Li2AgCrCl6 (R3, rhombohedral) was studied in r2SCAN+U, where its Ag 4d electron count per atom (filled states) equals 9.9, its barycentre of the filled part of the Ag 4d band referenced to the valence band edge Ev equals -1.56 eV, its Cr 3d electron count per atom (filled states) equals 4.4, its barycentre of the filled part of the Cr 3d band referenced to the valence band edge Ev equals -2.58 eV, its Cl 3p electron count per atom (filled states) equals 5.6 and its barycentre of the filled part of the Cl 3p band referenced to the valence band edge Ev equals -2.50 eV.
Ni5RuRh6 (Cmmm, orthorhombic) was studied in DFT (r2SCAN), where its ρλ along the worst axis equals 8.22 ×10⁻¹⁶ Ω m² and its degree of transport spin polarisation equals -14 %.
Within r2SCAN shifted to the HSE06 gap, TbErCu2O4 (P-3m1) is found to have a zero-frequency electronic refractive index of 2.06, an ε∞ of 4.26, a refractive index at a wavelength of 589 nm of 2.15, a long-wavelength birefringence of 0.147, a double refraction for 589 nm light of 0.189 and an Abbe number Vd of 17.
Within hybrid DFT (HSE06), Sr2MnSi2O7 (P-42_1m, tetragonal) is found to have a computed band gap of 4.35 eV.
Within DFT (r2SCAN), Hf2FeZn (P4/mmm, tetragonal) is found to have a local magnetic moment on Hf of -0.35 μB, a local magnetic moment on Fe of 1.76 μB and a local magnetic moment on Zn of -0.05 μB.
Within hybrid DFT (HSE06), Tl2SmHoS4 (P2/m, monoclinic) (remark: 4f levels left out) is found to have a computed smallest valence-to-conduction band separation at the same k-point of 2.29 eV, a computed energy gap including spin-orbit interaction of 1.93 eV and a computed direct gap Eg,dir with spin-orbit coupling included of 2.27 eV.
Within r2SCAN+rVV10, Pd5IrSe12 (C2/m) is found to have a ΔHf of -0.32 eV/atom.
Within r2SCAN+rVV10, RbInS2 (I4/mcm, tetragonal) is found to have a principal EFG component Vzz at the Rb site of 5.21 ×10²¹ V/m², an EFG asymmetry parameter η at the Rb site of 0.00, a magnitude of the Rb quadrupole coupling constant of 16.8 MHz, a highest nuclear quadrupole resonance frequency of rubidium of 8.42 MHz, a principal EFG component Vzz at the In site of -6.66 ×10²¹ V/m² and an EFG asymmetry parameter η at the In site of 0.00.
Within r2SCAN + SOC, Sr6CaSn(BO3)6 (R-3, rhombohedral) is found to have a r2SCAN band gap with spin-orbit coupling of 4.75 eV.
Within DFT (r2SCAN), TaVSn (Cmcm, orthorhombic) is found to have a ⟨V_Bader⟩(Ta) of 18.1 Å3, a ⟨V_Bader⟩(V) of 13.0 Å3 and a ⟨V_Bader⟩(Sn) of 22.1 Å3.
Ba6Sb2PN (P2_1/c, monoclinic) was studied in r2SCAN+rVV10, where its volume per atom equals 37.5 Å^3/atom.
Within DFT (r2SCAN), Mg2NiRhSb2 (Ibam, orthorhombic) is found to have a bare plasma frequency ωpl of 3.51 eV, a vF,rms of 4.05 ×10⁵ m/s, a ρλ of 17.4 ×10⁻¹⁶ Ω m², a minimum unscreened plasma frequency of 3.07 eV, a largest principal value of ωp of 4.15 eV and a resistivity–mean free path product along the best axis of 12.2 ×10⁻¹⁶ Ω m².